{"compound": "reaction SiH(NH2)3 + H2O2 → Si(OH)(NH2)3 + H2O in aqueous solution", "system": "solutes in molecular (undissociated) form, 1 M in pure water, implicit solvation only", "method": "PBE0-D3(BJ)/SMD//B3LYP-D4", "remark": "checked against only a few measurements", "Gibbs free energy of reaction at 25 °C [kJ mol⁻¹]": -439.7}